## orthorhombic SrLa₂Se₂S₂ (space group I2₁2₁2₁)
Meep, on r²SCAN with the gap of HSE06 results
WGP transmittance at 248 nm: 41 %

## orthorhombic Tl₂Ti₂O₇ (space group Pnma)
Meep, on r²SCAN with the gap of HSE06 results
WGP transmittance at 248 nm: 41 %